First-principles data

zincblende ZnS (F4̄3m), Oᵢ⁰ center, 32-atom cell, S-rich
functional: PBEsol+D3(BJ)
remark: doubtful: it includes the strain energy of another functional's geometry
formation energy: 0.3 eV

YLaO₃ (R32), V_O⁰ center (site 1 of 2), 40-atom cell, from the pure elements
functional: DFT (r2SCAN)
formation energy: 7.0 eV

Ti₂ZrHfN₄ (Pmm2), V_Hf⁰ center, 32-atom cell, from the pure elements
functional: DFT (PBE)
remark: doubtful: it includes the strain energy of another functional's geometry
formation energy: 3.3 eV

Pt₂Si (P31m), Si_Pt⁰ center (4-fold site), 27-atom cell, Pt-rich
functional: DFT (PBEsol)
formation energy: 4.3 eV

FeNi (R3̄m), Fe_Ni⁰ center, 32-atom cell, Ni-rich
functional: PET-OMat-S (machine-learned potential)
formation energy: 0.2 eV

SnMg₂SiO₆ (R3), Mg_Sn⁰ center, 40-atom cell, from the pure elements
functional: DFT (LDA)
remark: doubtful: it includes the strain energy of another functional's geometry
formation energy: 1.7 eV

Nb₂PdS₃Se₃, V_Nb⁰ center (next to 4 S and 3 Se) in a sheet, 27-atom cell, from the pure elements
functional: DFT (PBEsol)
formation energy: 5.6 eV

Nb₂CN (P3m1), N_C⁰ center, 36-atom cell, from the pure elements
functional: DFT (PBEsol)
formation energy: -2.1 eV